Calculations on O at an interstitial site in amorphous InGaZnO4 formed by cooling at 3 K/ps (at a site where it rests at charge 0 as a peroxide ion, with O bonded to Ga at 1.89 Å, In at 2.19 Å, and O bonded to Zn at 1.96 Å, In at 2.25 Å, Ga at 2.33 Å, Fermi level at the conduction band minimum, against ½O2) with HSE (remark: a learned potential made the glass; not checked against measurements, and a related check on crystals missed; a single hole may be bound too weakly; one site in one model) yield a defect formation energy, q = -1 of 0.23 eV.